Simulation summary

Calculations on amorphous InGaZnO4 containing an H_i defect (168-atom sample no. 1, Fermi level at the conduction band minimum, against ½H2) with HSE06 (remark: a learned potential made the glass; the activation energy is too high, to judge by measurements) yield a lowest formation energy plus long-range migration barrier (charge +1) of 0.31 eV.

Calculations on hydrogen interstitial defect in a-In-Si-O, In/Si = 14/1 (152-atom sample no. 5, Fermi level at the conduction band minimum, against ½H2) with HSE06 (remark: a learned potential made the glass; the activation energy is too high, to judge by measurements on In-Ga-Zn oxides) yield a lowest formation energy plus long-range migration barrier (charge +1) of -0.32 eV.